Computed values

We ran r2SCAN+rVV10 with PBEsol's Born charges and ε∞ on CaTiO3 in its perovskite form ((001) film clamped to the lattice of SrVO3, space group P21/m, pseudocubic axes a ≤ b, single domain at 0 K and fixed strain) (remark: this method missed its lab check; functionals disagree over twofold along one direction; r2SCAN+rVV10 overestimates undoped CaTiO3's permittivity) and found that its average static dielectric constant is 790, its through-thickness static relative permittivity is 382, its static κ along the a axis is 840, its total (electronic + ionic) dielectric constant along b is 1150 and its total (ionic + electronic) dielectric constant in the c direction is 380.